clean Rh(111) surface, surface Rh atom (bonded to 9 Rh; level with the surface's top heavy atom; one of 16 alike) | r2SCAN ΔSCF on r2SCAN+rVV10 geometries | E_B(Rh 3d5/2) (E_F = 0, calibrated to one experimental line): 306.79 eV | binding energy offset of the rhodium 3d5/2 photoemission peak from the substrate's own peak: -0.43 eV | Rh 3d5/2 CLS in the initial-state approximation, relative to the substrate peak: -0.47 eV | ΔBE_final(Rh 3d5/2) vs. substrate peak: 0.04 eV